DFT results

[HSE06 + Boltzmann transport with a constant mean free path] ZrPtGe (space group Pnma), r2SCAN structure, axes b < a < c (remark: not checked against measurements; its Fermi surface is small, so slight doping could change this greatly): three-axis-averaged transverse orbital Δρ/ρ(0) at Bℓ = 100 T nm (ℓ the mean free path) = 5.8 %, three-axis-averaged transverse orbital Δρ/ρ(0) at Bℓ = 1000 T nm (ℓ the mean free path) = 200 %, orbital contribution to the longitudinal magnetoresistance at Bλ = 100 T nm, averaged over x, y and z = 1.1 %, orbital contribution to the longitudinal magnetoresistance at Bλ = 1000 T nm, averaged over x, y and z = 17 %
[DD-PBE0] molecular O2 at an interstitial site in a-In-Zn-O (In:Zn atomic ratio 1:3), averaged over sites bordering voids (remark: a learned potential made the glass; not checked against measurements, and a related check on crystals missed): effective correlation energy U_eff = 0.46 eV